{"compound": "Cu4MoWSe8", "space_group": "#119", "method": "MACE-MPA-0 (machine-learned potential)", "remark": "doubtful: it includes the strain energy of another functional's geometry", "energy of mixing ΔE_mix (reference states: Cu2MoSe4 and Cu2WSe4, both in space group P-42m) [meV atom⁻¹]": 1.874}